Simulation summary

Compound  Space group  Case  Functional  Remark  Result
monoclinic HfO2  P21/c  Pd on Hf's site, charge +1, spin 1/2, about C1 symmetry, nucleus: O with 1 Pd at 1.97 Å and 3 Hf at 2.16 to 2.30 Å, 3.97 Å from the atom with the most spin  r²SCAN on HSE06 geometries  in a test radical the isotropic part was over 25% off the all-electron value  isotropic ¹⁷O hyperfine coupling a 2.86 MHz; axial ¹⁷O hyperfine coupling b (A∥ = a + 2b) 3.16 MHz
α-quartz SiO2  P3221  Al on Si's site next to Sn on Si's site, charge 0, spin 1/2, about C1 symmetry, nucleus: O with 1 Al at 1.82 Å and 1 Sn at 1.98 Å, with the most spin  PBEsol on HSE06 geometries  HSE06, which gave the structure, may spread the hole too far  isotropic ¹⁷O hyperfine coupling a -16.0 MHz; axial ¹⁷O hyperfine coupling b (A∥ = a + 2b) -75.9 MHz; quadrupole coupling eQVzz/h of ¹⁷O -5.96 MHz; net spin on the atom (in its Voronoi cell) 0.520 electrons
alpha-Al2O3  R-3c  Tc on Al's site, charge +2, spin 1, about C1 symmetry, nucleus: O with 3 Al at 1.91 to 2.07 Å and 1 Tc at 1.99 Å, 1.99 Å from the atom with the most spin  r²SCAN on HSE06 geometries  in a test radical the isotropic part was over 25% off the all-electron value  isotropic ¹⁷O hyperfine coupling a -3.40 MHz; axial ¹⁷O hyperfine coupling b (A∥ = a + 2b) -3.44 MHz
HfSiO4  I41/amd  F-Si pair (F_O–Si_Hf), charge +2, spin 1/2, about C1 symmetry, nucleus: O with 1 Si at 1.67 Å and 1 Hf at 2.15 Å, with the most spin  r²SCAN on HSE06 geometries  in a test radical the isotropic part was over 25% off the all-electron value  isotropic ¹⁷O hyperfine coupling a -78.7 MHz; axial ¹⁷O hyperfine coupling b (A∥ = a + 2b) -97.9 MHz
HfZrO4  Pc  La on Hf's site next to Y on Zr's site, polar orthorhombic phase, Hf and Zr in alternate (001) planes, charge -1, spin 1/2, about C1 symmetry, nucleus: O with 2 Hf at 2.05 to 2.12 Å and 1 Zr at 2.17 Å, 2.71 Å from the atom with the most spin  PBEsol on HSE06 geometries  this charge is never the stable one; the defect's images may have set the spin's place  isotropic ¹⁷O hyperfine coupling a -4.00 MHz; axial ¹⁷O hyperfine coupling b (A∥ = a + 2b) -9.61 MHz; quadrupole coupling eQVzz/h of ¹⁷O 0.71 MHz; net spin on the atom (in its Voronoi cell) 0.060 electrons
monoclinic Ga2O3  -  Li-Sn pair (Li_Ga–Sn_Ga), charge 0, spin 1/2, on the Ga site with 6 O at a mean 2.00 Å and the Ga site with 6 O at a mean 2.00 Å, about C1 symmetry, nucleus: O with 2 Ga at 1.80 Å and 1 Li at 1.97 Å, 2.91 Å from the atom with the most spin  HSE  -  isotropic ¹⁷O hyperfine coupling a -8.84 MHz; axial ¹⁷O hyperfine coupling b (A∥ = a + 2b) -5.98 MHz; quadrupole coupling eQVzz/h of ¹⁷O 5.75 MHz; field-gradient asymmetry η 0.57; net spin on the atom (in its Voronoi cell) 0.033 electrons; net s spin on the atom (in its PAW sphere) 0.001 electrons
monoclinic ZrO2  -  Cl-La pair (Cl_O–La_Zr), charge -1, spin 1/2, on the O site with 3 Zr at a mean 2.09 Å, about C1 symmetry, nucleus: O with 4 Zr at 2.11 to 2.38 Å, 2.13 Å from the atom with the most spin  PBEsol on HSE06 geometries  -  isotropic ¹⁷O hyperfine coupling a 2.83 MHz; axial ¹⁷O hyperfine coupling b (A∥ = a + 2b) -5.11 MHz; net spin on the atom (in its Voronoi cell) 0.061 electrons
A-type La2O3  -  N-Zr pair (N_O–Zr_La), charge +3, spin 1/2, on the O site with 4 La at a mean 2.39 Å, about C1 symmetry, nucleus: O with 1 Zr at 2.14 Å and 4 La at 2.70 to 2.94 Å, 2.73 Å from the atom with the most spin  DD-PBE0 on HSE06 geometries  -  isotropic ¹⁷O hyperfine coupling a -7.02 MHz; axial ¹⁷O hyperfine coupling b (A∥ = a + 2b) -4.08 MHz; quadrupole coupling eQVzz/h of ¹⁷O 1.21 MHz; net spin on the atom (in its Voronoi cell) 0.023 electrons
quartz-type GeO2  -  N-Y pair (N_O–Y_Ge), charge +1, spin 1/2, about C1 symmetry, nucleus: O with 1 N at 1.33 Å and 1 Ge at 1.84 Å, 1.33 Å from the atom with the most spin  DD-PBE0 on HSE06 geometries  a lower, rearranged state exists  isotropic ¹⁷O hyperfine coupling a -36.0 MHz; axial ¹⁷O hyperfine coupling b (A∥ = a + 2b) -48.6 MHz; quadrupole coupling eQVzz/h of ¹⁷O -11.7 MHz; net spin on the atom (in its Voronoi cell) 0.260 electrons
Si2N2O  Cmc21  Co on Si's site, charge +1, spin 3, about C1 symmetry, nucleus: O with 1 Si at 1.63 Å and 1 Co at 1.74 Å, 1.74 Å from the atom with the most spin  r²SCAN on HSE06 geometries  in a test radical the isotropic part was over 25% off the all-electron value  isotropic ¹⁷O hyperfine coupling a -18.6 MHz; axial ¹⁷O hyperfine coupling b (A∥ = a + 2b) -3.81 MHz
rutile (TiO2)  -  Pd-for-Ti substitution (Pd_Ti), charge -1, spin 1/2, about D2h symmetry, nucleus: O with 3 Ti at 1.94 to 1.96 Å, 4.56 Å from the atom with the most spin, mean of 2 alike  HSE  -  isotropic ¹⁷O hyperfine coupling a -2.33 MHz; axial ¹⁷O hyperfine coupling b (A∥ = a + 2b) -0.90 MHz; quadrupole coupling eQVzz/h of ¹⁷O 1.50 MHz; field-gradient asymmetry η 0.49; net spin on the atom (in its Voronoi cell) 0.005 electrons; net p spin on the atom (in its PAW sphere) 0.001 electrons
bixbyite In2O3  Ia-3  Cr on In's site, charge +2, spin 1/2, on the In site with 6 O at a mean 2.19 Å, about C2 symmetry, nucleus: O with 1 Cr at 1.82 Å and 3 In at 2.32 to 2.36 Å, 1.82 Å from the atom with the most spin, mean of 2 alike  HSE  -  isotropic ¹⁷O hyperfine coupling a -0.10 MHz; axial ¹⁷O hyperfine coupling b (A∥ = a + 2b) -8.94 MHz; net spin on the atom (in its Voronoi cell) 0.015 electrons; net p spin on the atom (in its PAW sphere) 0.003 electrons
MgO  -  Os-for-Mg substitution (Os_Mg), charge +2, spin 1, about D4h symmetry, nucleus: O with 6 Mg at 2.05 to 2.13 Å, 4.68 Å from the atom with the most spin, mean of 16 alike  DD-PBE0 on HSE06 geometries  -  isotropic ¹⁷O hyperfine coupling a -0.19 MHz; axial ¹⁷O hyperfine coupling b (A∥ = a + 2b) -0.17 MHz; quadrupole coupling eQVzz/h of ¹⁷O -0.22 MHz; net spin on the atom (in its Voronoi cell) 0.001 electrons
zircon (ZrSiO4)  -  oxygen–silicon divacancy (V_O–V_Si), charge -1, spin 1/2, about C1 symmetry, nucleus: O with 1 Si at 1.62 Å and 2 Zr at 2.27 to 2.28 Å, 2.23 Å from the atom with the most spin  r²SCAN on HSE06 geometries  this charge is never the stable one; in a test radical the isotropic part was over 25% off the all-electron value  isotropic ¹⁷O hyperfine coupling a -77.7 MHz; axial ¹⁷O hyperfine coupling b (A∥ = a + 2b) -14.8 MHz
InGaZnO4  P2/m  Li-W pair (Li_Zn–W_In), Ga and Zn ordered in rows, charge +1, spin 1/2, on the In site with 6 O at a mean 2.19 Å, about C1 symmetry, nucleus: O with 1 W at 2.00 Å, 1 Zn at 2.06 Å and 2 In at 2.22 to 2.24 Å, 2.0 Å from the atom with the most spin  r²SCAN on HSE06 geometries  sensitive to the k-mesh; in a test radical the isotropic part was over 25% off the all-electron value  isotropic ¹⁷O hyperfine coupling a -9.34 MHz; axial ¹⁷O hyperfine coupling b (A∥ = a + 2b) -5.49 MHz
wurtzite ZnO  P63mc  Mg on Zn's site next to Sn on Zn's site, charge +1, spin 1/2, about Cs symmetry, nucleus: O with 1 Mg at 1.96 Å and 3 Zn at 1.97 to 2.02 Å, 3.18 Å from the atom with the most spin  DD-PBE0 on HSE06 geometries  probably depends on the cell's size  isotropic ¹⁷O hyperfine coupling a -24.2 MHz; axial ¹⁷O hyperfine coupling b (A∥ = a + 2b) -1.23 MHz; quadrupole coupling eQVzz/h of ¹⁷O 1.97 MHz; net spin on the atom (in its Voronoi cell) 0.013 electrons
cubic Y2O3  -  F-Zr pair (F_O–Zr_Y), charge -1, spin 1/2, on the Y site with 6 O at a mean 2.28 Å, about C1 symmetry, nucleus: O with 4 Y at 2.22 to 2.30 Å, 4.07 Å from the atom with the most spin  DD-PBE0 on HSE06 geometries  -  isotropic ¹⁷O hyperfine coupling a -17.7 MHz; axial ¹⁷O hyperfine coupling b (A∥ = a + 2b) -3.85 MHz; quadrupole coupling eQVzz/h of ¹⁷O 0.93 MHz; net spin on the atom (in its Voronoi cell) 0.071 electrons
tetragonal rutile SnO2  -  Au-for-Sn substitution (Au_Sn), charge -1, spin 1, about D2h symmetry, nucleus: O with 3 Sn at 2.04 to 2.08 Å, 4.7 Å from the atom with the most spin, mean of 2 alike  HSE  the ground state is unsure  isotropic ¹⁷O hyperfine coupling a -7.65 MHz; axial ¹⁷O hyperfine coupling b (A∥ = a + 2b) -1.10 MHz; quadrupole coupling eQVzz/h of ¹⁷O 6.49 MHz; field-gradient asymmetry η 0.13; net spin on the atom (in its Voronoi cell) 0.013 electrons; net s spin on the atom (in its PAW sphere) 0.002 electrons